DFT results

- 2H-MoTe₂ (P63/mmc) with 6.25% of the Te atoms replaced by N (1.6×10²¹ cm⁻³), bulk layered crystal, periodic array of neutral dopants, at the undoped r2SCAN+rVV10 lattice, no spin-orbit coupling: TASK on r²SCAN+rVV10 geometries (remark: not checked against measurements) height of the K conduction valley above the conduction band minimum, undoped host 0.027 eV, E_VBM − Ev(K) in the undoped host 0.040 eV
- 2H-MoTe2 (P63/mmc) with F on 1% of the Te sites (2.6×10²⁰ cm⁻³), bulk layered crystal, periodic array of neutral dopants, at the undoped r2SCAN+rVV10 lattice, site symmetry m, no spin-orbit coupling: r²SCAN on r²SCAN+rVV10 geometries (remark: not checked against measurements; another form is close in energy, and other methods may prefer it) height of the K conduction valley above the conduction band minimum, undoped host 0.138 eV, change on doping of the K conduction-band valley energy relative to EC -0.028 eV, E_VBM − Ev(K) in the undoped host 0.071 eV, doped-minus-undoped depth of the valence valley at K below the valence band edge 0.007 eV
- S-doped 2H-MoTe₂ (P63/mmc) with 2.08% of Te sites substituted (5.4×10²⁰ cm⁻³), bulk layered crystal, periodic array of neutral dopants, at the undoped r2SCAN+rVV10 lattice, no spin-orbit coupling: TASK on r²SCAN+rVV10 geometries (remark: not checked against measurements) height of the K conduction valley above the conduction band minimum, undoped host 0.027 eV, change on doping of the K conduction-band valley energy relative to EC -0.021 eV, E_VBM − Ev(K) in the undoped host 0.038 eV, doped-minus-undoped depth of the valence valley at K below the valence band edge 0.034 eV